Computed values

rev-vdW-DF2 run on ZrS3 in P21/m, -3.6% biaxial strain in the (001) plane, other dimensions held finished: strain energy = 27.73 meV atom⁻¹, direction-averaged in-plane stress σip (positive for tension) = -6.427 GPa
Stillinger-Weber (force field) run on Cd3 Hg2 S8 Zn3 in P3m1, no. 156, biaxially strained by -3% in the (0001) plane, cell otherwise fixed finished: strain energy = 24.16 meV atom⁻¹, direction-averaged in-plane stress σip (positive for tension) = -5.760 GPa
r²SCAN run on Be1 S2 Se2 Zn3 in Cmm2, no. 35, (001) biaxial strain, ε = +1% finished: strain energy = 1.243 meV atom⁻¹, direction-averaged in-plane stress σip (positive for tension) = 1.000 GPa
r²SCAN run on Zn2TeSe in Cm, +2.4% biaxial strain in the (001) plane finished: strain energy = 3.209 meV atom⁻¹, direction-averaged in-plane stress σip (positive for tension) = 0.693 GPa